DFT results

ordered CsPbI0.5Cl1.5Br (Fmmm) was studied in SevenNet-0 (machine-learned potential) (remark: doubtful: the cell and its end members may not have kept one structure), where its enthalpy of mixing ΔH_mix from the P4/mmm end members CsPbCl2Br and CsPbI2Br equals 3.591 meV atom⁻¹.